At the MACE-MPA-0 (machine-learned potential) level, InRu2P (Cmcm) (remark: doubtful: it relaxed to a cell whose proportions differ from the given one's by over 8%) shows a formation energy of -0.36 eV per atom.

According to PBEsol, stannite Cu2CdSnS4 (I-42m) has a formation energy of -0.44 eV per atom.